[DFT (LDA)] LaNiGe (space group P63/mmc), (11-20) surface, 6.2 Å film: density of states within about 0.2 eV of the Fermi energy = 1.110 states/eV per atom
[DFT-r2SCAN] Nb₄PtTa₅ (space group P4/mmm): density of states within about 0.2 eV of the Fermi energy = 1.041 states/eV per atom
[DFT-r2SCAN] GeLa₄Sb, (001)-oriented film, ca. 9 Å thick, in the ordered crystal's own setting, outermost Sb sites occupied by P (remark: doubtful): density of states within about 0.2 eV of the Fermi energy = 1.233 states/eV per atom
[AM05] Ba₃Rh (space group Cmcm): density of states within about 0.2 eV of the Fermi energy = 0.806 states/eV per atom
[r²SCAN+SOC] Ba₂CaSr (space group R3m), (112̄0) surface plane, 6.2 Å thick film (remark: doubtful: the cells may differ in a second way, such as a distortion that only some of them made, so their differences needn't come from the stated change): density of states within about 0.2 eV of the Fermi energy = 1.804 states/eV per atom
[DFT-PBEsol] CoNi₃ (space group R3̄m), (112̄0) surface plane, 7.3 Å thick film: density of states within about 0.2 eV of the Fermi energy = 1.434 states/eV per atom, spin polarization near the Fermi level = -75.26 %, maximum spin magnetic moment on a single atom = 1.944 Bohr magnetons
[DFT-r2SCAN] CuMgNiY (space group F4̄3m), (110) surface plane, 9.2 Å thick film (remark: doubtful: the k-mesh, or the interpolation on it, may be too coarse): density of states within about 0.2 eV of the Fermi energy = 0.700 states/eV per atom
[r²SCAN+SOC] Ag₇Cu₂ (space group C2/m), (100) surface plane, 17.3 Å thick film: density of states within about 0.2 eV of the Fermi energy = 0.283 states/eV per atom